Calculated properties

We ran rev-vdW-DF2//r2SCAN+rVV10 on the reaction OH* + phenol → OPh* + H2O on amorphous SiO2 with 4.1 OH per nm² (1.45 nm² cell) (remark: r2SCAN+rVV10 missed its lab check on barriers; one patch of a glass that a learned potential made; the slab has a lower form) and found that its apparent barrier (transition state vs. separated reactants) is 0.38 eV.